DFT results

compound & space group & case & method & remark & volume [Å³ per atom] \\
\hline
SrCdAsI & R-3m & -1% biaxial strain in the (0001) plane & r²SCAN+D3(BJ) & - & 31.8 \\
Cu$_{10}$InSn & C2/m, #12 & - & LDA & - & 12.7 \\
Pb2TiNbO6 & P4/mmm & - & HISS & - & 12.5 \\
AuIn$_2$LaSi & Imm2, #44 & - & MACE-MPA-0 (machine-learned potential) & doubtful: it relaxed to a cell whose proportions differ from the given one's by over 8% & 23.6 \\
Br$_5$Cs$_2$MoO & I4mm, #107 & - & r²SCAN & - & 34.7 \\
IrAgCuAl & F-43m & - & LDA & - & 13.5 \\
CrH$_5$K$_2$ & P4/mmm, #123 & - & r²SCAN & not the ground state & 16.0 \\
CaGeRh$_2$Tl & I4mm, #107 & under 5 GPa & r²SCAN+rVV10+SOC & - & 18.9 \\
PbSiSn$_2$ & I$\bar{4}$2d, #122 & - & PBEsol & - & 31.9 \\
ordered Sn$_{0.25}$Ge$_{0.625}$Si$_{0.125}$ & P3m1, #156 & under uniaxial strain of -3% in the [0001] direction & GFN1-xTB (tight binding) & - & 25.6 \\
BiS$_3$SeTl$_2$Y & Pm, #6 & - & SevenNet-0 (machine-learned potential) & - & 28.1 \\
CsGaInO$_4$Rb & I$\bar{4}$, #82 & - & PET-MAD-S 1.6 (machine-learned potential) & - & 18.7 \\